First-principles data

With r²SCAN+rVV10 shifted to the HSE06 gap, we obtain for barium strontium silver antimonide (BaSrAgSb) (F-43m) a RI (long-wavelength limit) of 4.90, an electronic part of the relative permittivity (ε_el) of 24.0, a refractive index n (λ = 589 nm) of 2.50, an optical absorption edge at 1 μm⁻¹ (direct transitions only) of 0.87 eV, a calculated absorption onset relative to the band gap of 0.49 eV and an optical absorption edge at 10 μm⁻¹ (direct transitions only) of 0.90 eV.
With r2SCAN, we obtain for Nb4NiP (P4/mcc) a stiffness coefficient c11 of 336 GPa, a stiffness coefficient c12 of 145 GPa, a stiffness coefficient c13 of 132 GPa, a stiffness coefficient c33 of 361 GPa, a stiffness coefficient c44 of 109 GPa and a stiffness coefficient c66 of 107 GPa.
With r2SCAN, we obtain for Ni9IrPt2 intermetallic (P4/mmm) a spontaneous magnetization of 0.76 T and a DOS spin polarization at E_F of -71 %.
Calculations on gadolinium yttrium oxide (Gd11Y5O24) (C2) with r2SCAN yield an electron DOS effective mass of 0.53 m_0, an effective density of states in the conduction band at 300 K of 9.7e+18 cm^-3, an energy separation to the next conduction band of the same spin of 0.48 eV, an energy separation to the opposite-spin conduction band minimum of 0.02 eV, an effective hole mass of 8.1 m_0 and an effective hole mass for density of states calculations of 9.1 m_0.